DFT results

Si on the As site in As1 In1 (1×10²⁰ cm⁻³ of defects in the -1 charge state, neglecting phonon-carrier scattering) was studied in PBEsol (partly with r2SCAN force constants) + T-matrix and Boltzmann transport (remark: the same calculation in r2SCAN missed its lab check on dopants that give free carriers; the host's gap nearly or wholly closes in this functional), where its LTC at room temperature with the defect modelled solely by its mass difference ΔM equals 19.3 W/m-K.
Nb on the Al site in α-Al2O3 (R-3c) (+2 charge state, excluding phonon scattering by free carriers, isotropic average) was studied in r2SCAN + T-matrix and Boltzmann transport (remark: this method missed its lab check on dopants that give free carriers; the defect's scattering is probably a little low; may not be converged in the phonon mesh), where its κL at room temperature with 1 × 10¹⁷ defects/cm³ equals 39.5 W/m-K, its 300 K lattice thermal conductivity at a defect density of 1E18 cm-3 equals 39.3 W/m-K, its κ_lat(300 K) at a defect concentration of 1×10¹⁹ cm⁻³ equals 37.3 W/m-K, its κ_latt(300 K) at a defect concentration of 1×10²⁰ cm⁻³ equals 28.1 W/m-K and its phonon heat conductivity for 1 × 10²¹ defects per cubic centimeter at room temperature equals 13.8 W/m-K.
Within HSE06 (partly with r2SCAN force constants) + T-matrix and Boltzmann transport, Mg on B's site in BN (F-43m) (charge -1, no free-carrier scattering) (remark: the same calculation in r2SCAN missed its lab check on dopants that give free carriers; the defect's scattering is probably a little low) is found to have a κL at room temperature with 1 × 10¹⁷ defects/cm³ of 902 W/m-K, a 300 K lattice thermal conductivity at a defect density of 1E18 cm-3 of 875 W/m-K, a κ_lat(300 K) at a defect concentration of 1×10¹⁹ cm⁻³ of 730 W/m-K, a κ_latt(300 K) at a defect concentration of 1×10²⁰ cm⁻³ of 418 W/m-K and a phonon heat conductivity for 1 × 10²¹ defects per cubic centimeter at room temperature of 167 W/m-K.
Within HSE06 (partly with r2SCAN force constants) + T-matrix and Boltzmann transport, interstitial C in wurtzite AlN (P63mc) (charge -2, no free-carrier scattering, 1e20 defects/cm³) (remark: the same calculation in r2SCAN missed its lab check on dopants that give free carriers; the defect's scattering is probably a little low; from a small supercell, whose images affect the defect strongly) is found to have a lattice thermal conductivity perpendicular to the c axis at room temperature of 144 W/m-K and a c-axis lattice thermal conductivity κL at room temperature of 128 W/m-K.
Within r2SCAN + T-matrix and Boltzmann transport, Rh at a substitutional site in diamond (C) (1×10²⁰ cm⁻³ of defects in the +1 charge state, neglecting phonon-carrier scattering) (remark: this method missed its lab check on dopants that give free carriers) is found to have a LTC at room temperature with the defect modelled solely by its mass difference ΔM of 544 W/m-K and a κ_lat at room temperature with the defect modeled as a pure force-constant perturbation of 994 W/m-K.
Within r2SCAN + T-matrix and Boltzmann transport, interstitial Mg in beta-Si3N4 (P63/m) (charge +2, no free-carrier scattering, 1e20 defects/cm³, averaged over directions) (remark: this method missed its lab check on dopants that give free carriers; the defect's scattering is probably a little low; this method makes the pure crystal's conductivity far too high; rough, as an atom is too loosely held to be harmonic) is found to have a phonon thermal conductivity kph at room temperature for a Casimir length of 20 nm of 21.8 W/m-K, a phonon thermal conductivity kph at room temperature for a Casimir length of 100 nm of 50.9 W/m-K and a phonon thermal conductivity kph at room temperature for a Casimir length of 1000 nm of 100 W/m-K.
Within r2SCAN + T-matrix and Boltzmann transport, Fe on the B site in c-BAs (1×10²⁰ cm⁻³ of defects in the +1 charge state, neglecting phonon-carrier scattering) (remark: this method missed its lab check on dopants that give free carriers) is found to have a LTC at room temperature with the defect modelled solely by its mass difference ΔM of 326 W/m-K and a κ_lat at room temperature with the defect modeled as a pure force-constant perturbation of 205 W/m-K.
Within HSE06 (partly with r2SCAN force constants) + T-matrix and Boltzmann transport, B on the Ga site in Ga1 Sb1 (neutral defects at 1e20 cm⁻³) (remark: the same calculation in r2SCAN missed its lab check) is found to have a LTC at room temperature with the defect modelled solely by its mass difference ΔM of 35.1 W/m-K and a κ_lat at room temperature with the defect modeled as a pure force-constant perturbation of 31.2 W/m-K.
Within r2SCAN + T-matrix and Boltzmann transport, interstitial Zn in zincblende Ge0.5Si0.5 (ordered cell, neutral defect density 1e20 cm⁻³) (remark: this method missed its lab check; the real, disordered material conducts heat much less well) is found to have a phonon thermal conductivity kph at room temperature for a Casimir length of 20 nm of 7.73 W/m-K, a phonon thermal conductivity kph at room temperature for a Casimir length of 100 nm of 15.4 W/m-K and a phonon thermal conductivity kph at room temperature for a Casimir length of 1000 nm of 27.1 W/m-K.
Within PBEsol (partly with r2SCAN force constants) + T-matrix and Boltzmann transport, Ta on the In site in Ga1 In1 O4 Zn1 (R3m) (ordered model, q = +2, n_def = 1×10²⁰ cm⁻³, without phonon-carrier scattering) (remark: the same calculation in r2SCAN missed its lab check on dopants that give free carriers; the defect's scattering is probably a little low; the real, disordered material conducts heat much less well) is found to have a lattice thermal conductivity perpendicular to the c axis at room temperature of 20.2 W/m-K and a c-axis lattice thermal conductivity κL at room temperature of 16.1 W/m-K.
Co on In's site in bixbyite In2O3 (Ia-3) (S6-symmetric In site, neutral) was studied in HSE06 (partly with r2SCAN force constants) + T-matrix and Boltzmann transport (remark: the same calculation in r2SCAN missed its lab check), where its κL at room temperature with 1 × 10¹⁷ defects/cm³ equals 12.8 W/m-K, its 300 K lattice thermal conductivity at a defect density of 1E18 cm-3 equals 12.7 W/m-K, its κ_lat(300 K) at a defect concentration of 1×10¹⁹ cm⁻³ equals 12.7 W/m-K, its κ_latt(300 K) at a defect concentration of 1×10²⁰ cm⁻³ equals 12.2 W/m-K and its phonon heat conductivity for 1 × 10²¹ defects per cubic centimeter at room temperature equals 9.64 W/m-K.
B on the P site in zincblende AlP (F-43m) (1×10²⁰ cm⁻³ of defects in the -2 charge state, neglecting phonon-carrier scattering) was studied in r2SCAN + T-matrix and Boltzmann transport (remark: this method missed its lab check on dopants that give free carriers; the defect's scattering is probably a little low), where its phonon thermal conductivity kph at room temperature for a Casimir length of 20 nm equals 12.7 W/m-K, its phonon thermal conductivity kph at room temperature for a Casimir length of 100 nm equals 29.7 W/m-K and its phonon thermal conductivity kph at room temperature for a Casimir length of 1000 nm equals 57.1 W/m-K.
Interstitial Cu in 4H-SiC (P63mc) (4H polytype, charge +1, no free-carrier scattering, 1e20 defects/cm³, averaged over directions) was studied in PBEsol (partly with r2SCAN force constants) + T-matrix and Boltzmann transport (remark: the same calculation in r2SCAN missed its lab check on dopants that give free carriers; the defect's scattering is probably a little low; from a small supercell, whose images affect the defect strongly), where its phonon thermal conductivity at room temperature including only the defect's force-constant perturbation and not its mass equals 293 W/m-K.
Cl on the As site in Al1 As1 (defects of charge +2, ignoring scattering from mobile carriers) was studied in r2SCAN + T-matrix and Boltzmann transport (remark: this method missed its lab check on dopants that give free carriers; the defect's scattering is probably a little low; rough, as an atom is too loosely held to be harmonic), where its κL at room temperature with 1 × 10¹⁷ defects/cm³ equals 99.6 W/m-K, its 300 K lattice thermal conductivity at a defect density of 1E18 cm-3 equals 94.0 W/m-K, its κ_lat(300 K) at a defect concentration of 1×10¹⁹ cm⁻³ equals 70.0 W/m-K, its κ_latt(300 K) at a defect concentration of 1×10²⁰ cm⁻³ equals 25.5 W/m-K and its phonon heat conductivity for 1 × 10²¹ defects per cubic centimeter at room temperature equals 4.47 W/m-K.
Na on the Sn site in tetragonal rutile SnO2 (-3 charge state, excluding phonon scattering by free carriers, isotropic average) was studied in r2SCAN + T-matrix and Boltzmann transport (remark: this method missed its lab check on dopants that give free carriers; the defect's scattering is probably a little low; the change in the bonds probably reaches beyond the atoms calculated), where its κL at room temperature with 1 × 10¹⁷ defects/cm³ equals 47.1 W/m-K, its 300 K lattice thermal conductivity at a defect density of 1E18 cm-3 equals 46.9 W/m-K, its κ_lat(300 K) at a defect concentration of 1×10¹⁹ cm⁻³ equals 44.7 W/m-K, its κ_latt(300 K) at a defect concentration of 1×10²⁰ cm⁻³ equals 33.0 W/m-K and its phonon heat conductivity for 1 × 10²¹ defects per cubic centimeter at room temperature equals 14.9 W/m-K.
Within PBEsol (partly with r2SCAN force constants) + T-matrix and Boltzmann transport, Na on Ga's site in zinc-blende GaAs (F-43m) (charge -2, no free-carrier scattering) (remark: the same calculation in r2SCAN missed its lab check on dopants that give free carriers; the defect's scattering is probably a little low; rough, as an atom is too loosely held to be harmonic) is found to have a κL at room temperature with 1 × 10¹⁷ defects/cm³ of 35.7 W/m-K, a 300 K lattice thermal conductivity at a defect density of 1E18 cm-3 of 34.3 W/m-K, a κ_lat(300 K) at a defect concentration of 1×10¹⁹ cm⁻³ of 27.8 W/m-K, a κ_latt(300 K) at a defect concentration of 1×10²⁰ cm⁻³ of 15.8 W/m-K and a phonon heat conductivity for 1 × 10²¹ defects per cubic centimeter at room temperature of 5.71 W/m-K.
Within HSE06 (partly with r2SCAN force constants) + T-matrix and Boltzmann transport, P on the Hf site in monoclinic HfO2 (P21/c) (charge state +1, off-center P, free-carrier scattering neglected, defect concentration 1×10²⁰ cm⁻³, directionally averaged) (remark: the same calculation in r2SCAN missed its lab check on dopants that give free carriers; the defect's scattering is probably a little low; the host's anharmonic force constants fit less well than usual) is found to have a κ_lat at room temperature with the defect modeled as a pure force-constant perturbation of 8.53 W/m-K.
Within r2SCAN + T-matrix and Boltzmann transport, N on the Sb site in Al1 Sb1 (neutral defects at 1e20 cm⁻³) (remark: this method missed its lab check) is found to have a phonon thermal conductivity kph at room temperature for a Casimir length of 20 nm of 3.77 W/m-K, a phonon thermal conductivity kph at room temperature for a Casimir length of 100 nm of 7.53 W/m-K and a phonon thermal conductivity kph at room temperature for a Casimir length of 1000 nm of 15.0 W/m-K.
Within PBEsol (partly with r2SCAN force constants) + T-matrix and Boltzmann transport, a vacancy on O's site in β-Ga2O3 (C2/m) (threefold (two octahedral Ga neighbors) O site, charge +2, no free-carrier scattering, 1e20 defects/cm³, axes b < c < a) (remark: the same calculation in r2SCAN missed its lab check on dopants that give free carriers; the defect's scattering is probably a little low; a lower structure may have been missed; this charge state may not be the stable one) is found to have a κL along a at room temperature of 9.28 W/m-K, a lattice contribution to the thermal conductivity along [010] at room temperature of 14.4 W/m-K and a lattice thermal conductivity κL along c* at room temperature of 11.9 W/m-K.
Within r2SCAN + T-matrix and Boltzmann transport, interstitial Zn in diamond cubic Si (Fd-3m) (neutral, 1e20 defects/cm³) (remark: this method missed its lab check) is found to have a phonon thermal conductivity at room temperature including only the defect's force-constant perturbation and not its mass of 125 W/m-K.
As on the B site in zincblende BP (F-43m) (defects of charge +2, ignoring scattering from mobile carriers) was studied in PBEsol (partly with r2SCAN force constants) + T-matrix and Boltzmann transport (remark: the same calculation in r2SCAN missed its lab check on dopants that give free carriers; from a small supercell, whose images affect the defect strongly), where its κL at room temperature with 1 × 10¹⁷ defects/cm³ equals 491 W/m-K, its 300 K lattice thermal conductivity at a defect density of 1E18 cm-3 equals 458 W/m-K, its κ_lat(300 K) at a defect concentration of 1×10¹⁹ cm⁻³ equals 341 W/m-K, its κ_latt(300 K) at a defect concentration of 1×10²⁰ cm⁻³ equals 170 W/m-K and its phonon heat conductivity for 1 × 10²¹ defects per cubic centimeter at room temperature equals 57.8 W/m-K.
Within PBEsol (partly with r2SCAN force constants) + T-matrix and Boltzmann transport, interstitial N in MgO (Fm-3m) (charge -1, no free-carrier scattering, 1e20 defects/cm³) (remark: the same calculation in r2SCAN missed its lab check on dopants that give free carriers; the defect's scattering is probably a little low; rough, as an atom is too loosely held to be harmonic) is found to have a phonon thermal conductivity at room temperature including only the defect's force-constant perturbation and not its mass of 32.7 W/m-K.
Within PBEsol (partly with r2SCAN force constants) + T-matrix and Boltzmann transport, Li on the Be site in wurtzite BeO (P63mc) (defects of charge -1 at 1×10²⁰ cm⁻³, no scattering by free electrons or holes, mean over crystal directions) (remark: the same calculation in r2SCAN missed its lab check on dopants that give free carriers; the defect's scattering is probably a little low) is found to have a κ_lat at room temperature with the defect modeled as a pure force-constant perturbation of 236 W/m-K.
Within HSE06 (partly with r2SCAN force constants) + T-matrix and Boltzmann transport, C on the Ga site in Ga1 P1 (defects of charge +1, ignoring scattering from mobile carriers) (remark: the same calculation in r2SCAN missed its lab check on dopants that give free carriers; the defect's scattering is probably a little low) is found to have a κL at room temperature with 1 × 10¹⁷ defects/cm³ of 114 W/m-K, a 300 K lattice thermal conductivity at a defect density of 1E18 cm-3 of 112 W/m-K, a κ_lat(300 K) at a defect concentration of 1×10¹⁹ cm⁻³ of 102 W/m-K, a κ_latt(300 K) at a defect concentration of 1×10²⁰ cm⁻³ of 60.7 W/m-K and a phonon heat conductivity for 1 × 10²¹ defects per cubic centimeter at room temperature of 23.4 W/m-K.
Within HSE06 (partly with r2SCAN force constants) + T-matrix and Boltzmann transport, Mo on the Zn site in O1 Zn1 (+4 charge state, excluding phonon scattering by free carriers, isotropic average) (remark: the same calculation in r2SCAN missed its lab check on dopants that give free carriers; the defect's scattering is probably a little low; the change in the bonds probably reaches beyond the atoms calculated; rough, as an atom is too loosely held to be harmonic) is found to have a κL at room temperature with 1 × 10¹⁷ defects/cm³ of 53.7 W/m-K, a 300 K lattice thermal conductivity at a defect density of 1E18 cm-3 of 50.8 W/m-K, a κ_lat(300 K) at a defect concentration of 1×10¹⁹ cm⁻³ of 38.7 W/m-K, a κ_latt(300 K) at a defect concentration of 1×10²⁰ cm⁻³ of 18.7 W/m-K and a phonon heat conductivity for 1 × 10²¹ defects per cubic centimeter at room temperature of 6.20 W/m-K.
Within PBEsol (partly with r2SCAN force constants) + T-matrix and Boltzmann transport, As on the N site in Ga1 N1 (charge state 0, defect concentration 1×10²⁰ cm⁻³, orientational average) (remark: the same calculation in r2SCAN missed its lab check) is found to have a phonon thermal conductivity kph at room temperature for a Casimir length of 20 nm of 16.0 W/m-K, a phonon thermal conductivity kph at room temperature for a Casimir length of 100 nm of 35.1 W/m-K and a phonon thermal conductivity kph at room temperature for a Casimir length of 1000 nm of 66.9 W/m-K.